Simulation summary

A (110)-oriented surface of Li2AgGe (Fm-3m) (film thickness 4.4 Å) was studied in DFT-r2SCAN, where its work function equals 3.22 eV. A (110)-oriented surface of PdNiGeSi (Pmm2) (film thickness 4.6 Å) was studied in DFT-PBE, where its work function equals 4.58 eV. Within DFT-PBE, the (110) surface of NaBi (P4/mmm) (7.3 Å film) is found to have a work function of 3.79 eV. Within DFT-r2SCAN, the (110) surface of Hf4TiN5 (I4/mmm) (4.5 Å film) is found to have a work function of 2.73 eV. A (010)-oriented surface of Fe2SbAsS2 (P-1) (film thickness 10.8 Å) was studied in SCAN (remark: doubtful), where its work function equals 4.75 eV. A (10-10)-oriented surface of Ti3CN2 (P-3m1) (film thickness 7.8 Å) was studied in revPBE, where its work function equals 3.43 eV. A (110)-oriented surface of VMn (Pm-3m) (film thickness 8.1 Å) was studied in DFT-PBEsol (remark: doubtful), where its work function equals 4.83 eV. A (001)-oriented surface of Ta2VC3 (Immm) (film thickness 4.7 Å) was studied in DFT-r2SCAN, where its work function equals 4.17 eV.